DFT results

amorphous Al2O3 bearing F, in a rearranged configuration, recoil ejection of O from the surface, one trajectory with 12.66 eV imparted along the outward normal to O lying 1.41 Å below the uppermost atom and held to the surface by 3 O-Al bonds, 1.11 nm² surface cell at 0 K by r2SCAN molecular dynamics (remark: a learned potential made the glass) -> magnetic moment within the O's atomic spheres (at 4.42 fs) 0.00 μB, magnetic moment within the O's atomic spheres (at 9.28 fs) 0.00 μB, magnetic moment within the O's atomic spheres (at 14.21 fs) 0.00 μB, magnetic moment within the O's atomic spheres (at 22.33 fs) 1.17 μB, magnetic moment within the O's atomic spheres (at 32.73 fs) 1.33 μB, magnetic moment within the O's atomic spheres (at 44.97 fs) 1.43 μB